Computed values

We ran r²SCAN on v_N^{0} in hexagonal dimolybdenum nitride (space group P6_3/mmc) (N-rich chemical potentials) and found that its unrelaxed formation energy is 3.15 eV and its change of net moment is 0.0 μB.